Computed values

compound  symmetry  functional  formation energy [eV per atom]
SnPbSeTe  P4/nmm, no. 129  rev-vdW-DF2  -0.43